1. AlHMe2 adsorbed on fluorinated monoclinic HfO2(-111), with 18.3 F per nm², not dissociated, surface concentration 0.76E14 cm-2: r²SCAN+rVV10 (remark: the surface is metastable, as it has a lower form; at best metastable, as a reacted form is lower in r2SCAN+rVV10; a bond of the surface opens) distortion energy of the surface on adsorption 0.85 eV, deformation energy of the adsorbate 0.51 eV, adsorbate-slab interaction energy, excluding deformation energies -3.14 eV, nonlocal dispersion contribution to the adsorption energy -0.33 eV
2. NH2 adsorbed on bare rutile TiO2(110), coverage 0.87 per nm², intact: r²SCAN+rVV10 distortion energy of the surface on adsorption 0.20 eV, deformation energy of the adsorbate 0.05 eV, adsorbate-slab interaction energy, excluding deformation energies -1.51 eV, nonlocal dispersion contribution to the adsorption energy -0.15 eV, zero-point energy change upon adsorption (ΔZPE) 0.12 eV, highest harmonic wavenumber of the adsorbate 3527 cm-1
3. B(OiPr)3 adsorbed on bare Cu(111), not dissociated, surface concentration 0.67E14 cm-2: r²SCAN+rVV10 distortion energy of the surface on adsorption 0.00 eV, deformation energy of the adsorbate 0.15 eV, adsorbate-slab interaction energy, excluding deformation energies -1.21 eV, nonlocal dispersion contribution to the adsorption energy -0.82 eV
4. SiH4 adsorbed on the W(110)(2×1)-O surface with O in threefold hollows at 1/2 ML, not dissociated, surface concentration 0.88E14 cm-2: r²SCAN+rVV10 (remark: at best metastable, as a reacted form is lower in r2SCAN+rVV10) distortion energy of the surface on adsorption 0.10 eV, deformation energy of the adsorbate 0.08 eV, adsorbate-slab interaction energy, excluding deformation energies -0.58 eV, nonlocal dispersion contribution to the adsorption energy -0.24 eV, zero-point energy change upon adsorption (ΔZPE) 0.03 eV, highest harmonic wavenumber of the adsorbate 2288 cm-1
5. CHF3(ads) on TiN(111) with oxygen termination (1 ML, next nitrogen sites) and an H:O ratio of 1:3 in the terminating layer, H being bound to O, not dissociated, surface concentration 1.08E14 cm-2: r²SCAN+rVV10 (remark: an idealized termination) distortion energy of the surface on adsorption 0.01 eV, deformation energy of the adsorbate 0.01 eV, adsorbate-slab interaction energy, excluding deformation energies -0.41 eV, nonlocal dispersion contribution to the adsorption energy -0.16 eV, zero-point energy change upon adsorption (ΔZPE) 0.02 eV, highest harmonic wavenumber of the adsorbate 3121 cm-1
6. N2 on the hydroxylated (0001) surface of hexagonal La2O3 carrying 10.0 OH groups per nm², not dissociated, surface concentration 0.83E14 cm-2: r²SCAN+rVV10 (remark: one of several forms of this termination; the surface is metastable, as it has a lower form) distortion energy of the surface on adsorption 0.01 eV, deformation energy of the adsorbate 0.00 eV, adsorbate-slab interaction energy, excluding deformation energies -0.23 eV, nonlocal dispersion contribution to the adsorption energy -0.14 eV, zero-point energy change upon adsorption (ΔZPE) 0.02 eV, highest harmonic wavenumber of the adsorbate 2412 cm-1
7. SiH3(NMe2) adsorbed on 4H-SiC(0001), with one H on each top Si atom, not dissociated, surface concentration 1.02E14 cm-2: r²SCAN+rVV10 distortion energy of the surface on adsorption 0.00 eV, deformation energy of the adsorbate 0.00 eV, adsorbate-slab interaction energy, excluding deformation energies -0.33 eV, nonlocal dispersion contribution to the adsorption energy -0.26 eV
8. GaMe3 adsorbed on hydroxylated wurtzite ZnO(0001), with 5.6 bridging OH per nm², not dissociated, surface concentration 0.92E14 cm-2: r²SCAN+rVV10 (remark: the slab has an unscreened polarization field; at best metastable, as a reacted form is lower in r2SCAN+rVV10; a bond of the surface opens) distortion energy of the surface on adsorption 0.80 eV, deformation energy of the adsorbate 0.57 eV, adsorbate-slab interaction energy, excluding deformation energies -3.09 eV, nonlocal dispersion contribution to the adsorption energy -0.40 eV
9. SF4 on Ru(0001) precovered with 0.25 ML O in hcp sites, (2×2) cell, not dissociated, surface concentration 0.99E14 cm-2: r²SCAN+rVV10 (remark: at best metastable, as a reacted form is lower in r2SCAN+rVV10; a bond of the surface opens) distortion energy of the surface on adsorption 0.69 eV, deformation energy of the adsorbate 0.77 eV, adsorbate-slab interaction energy, excluding deformation energies -2.39 eV, nonlocal dispersion contribution to the adsorption energy -0.47 eV, zero-point energy change upon adsorption (ΔZPE) -0.01 eV, highest harmonic wavenumber of the adsorbate 713 cm-1
10. OH adsorbate on dimerized Si0.5Ge0.5(100), 2×1 reconstruction, every dimer atom carrying exactly one H, not dissociated, surface concentration 0.82E14 cm-2: r²SCAN+rVV10 (remark: one random arrangement of the alloy; a bond of the surface opens) distortion energy of the surface on adsorption 2.30 eV, deformation energy of the adsorbate 0.00 eV, adsorbate-slab interaction energy, excluding deformation energies -5.06 eV, nonlocal dispersion contribution to the adsorption energy -0.08 eV, zero-point energy change upon adsorption (ΔZPE) 0.13 eV, highest harmonic wavenumber of the adsorbate 3776 cm-1
11. atomic F adsorbed on Ge(111), with one Cl on each top Ge atom, coverage 0.80 per nm²: r²SCAN+rVV10 (remark: the gap nearly closes, so it's sensitive to the cell and method) distortion energy of the surface on adsorption 1.19 eV, adsorbate-slab interaction energy, excluding deformation energies -3.79 eV, nonlocal dispersion contribution to the adsorption energy -0.11 eV, zero-point energy change upon adsorption (ΔZPE) 0.06 eV, highest harmonic wavenumber of the adsorbate 553 cm-1
12. SiMe3Cl adsorbed on Si(111), with one CH3 on each top Si atom, not dissociated, surface concentration 0.87E14 cm-2: r²SCAN+rVV10 distortion energy of the surface on adsorption 0.00 eV, deformation energy of the adsorbate 0.00 eV, adsorbate-slab interaction energy, excluding deformation energies -0.30 eV, nonlocal dispersion contribution to the adsorption energy -0.22 eV